First-principles data

Compound; System; Method; Remark; Distance between the attacked B and the leaving O [Å]; B–O_mol distance at the attacked B [Å]; O(molecule)–H(transferred) distance [Å]; Distance of the transferred hydrogen atom from the leaving oxygen atom [Å]
Si28B6P4O75 glass (a borophosphosilicate with Si, B and P in the atomic proportions 14:3:2); reaction B-O + CH3OH → B-OCH3 + H-O of one molecule with one B-O bond, initial state with the molecule next to a single representative bond, d(B–O) = 1.35 Å, ∠B–O–Si = 149°, attacked B bonded to 3 O, leaving O to 1 B + 1 Si; r²SCAN+rVV10; the glass is a bond-switching model; 1.41; 1.67; 0.98; 2.71